First-principles data

crystal & case & theory & remark & result \\
\hline
V_N near the SiO$_{2}$/GaN(1$\bar{1}$00) interface & 4.4 Å into the GaN from interface 1, at a site bonded to 4 Ga & TASK & one site in one model; one charge is only metastable; the same calculation in HSE06 missed its lab check & transition level above valence band of GaN (+3/+1) -0.06 eV; transition level above valence band of GaN (+2/+1) -0.12 eV \\
Ga vacancy near the Al$_{2}$SiO$_{5}$/GaN(0001) interface & 3.5 Å into the GaN from interface 1, the Ga face, (0001), of GaN against Al2SiO5, at a site bonded to 4 N & HISS & one site in one model; the defect moves or rebonds away from this site; includes a wider rearrangement of the stack; not converged with the cell's size; an unsure charge correction; the same calculation in HSE06 missed its lab check & transition level above valence band of GaN (+4/+3) 1.14 eV \\
an N vacancy near the interface of Si3N4 on the polar faces of GaN & 3.7 Å into the amorphous Si3N4 from interface 2, the N face, (000-1), of GaN against Si3N4, at a site bonded to 3 Si & HISS & one site in one model; includes a wider rearrangement of the stack; the carrier is trapped on other atoms nearby; not converged with the cell's size; the same calculation in HSE06 missed its lab check & transition level above valence band of GaN (+1/0) 1.16 eV; transition level above valence band of GaN (0/-1) 2.15 eV \\
Ca on Ga's site with added H near the interface of Al2O3 on GaN(0001) & 3.3 Å into the GaN from interface 1, the Ga face, (0001), of GaN against Al2O3 & HISS & one site in one model; a metastable level in HSE06; its depth differs with its charge; the same calculation in HSE06 missed its lab check & transition level above valence band of GaN (+1/0) 0.37 eV \\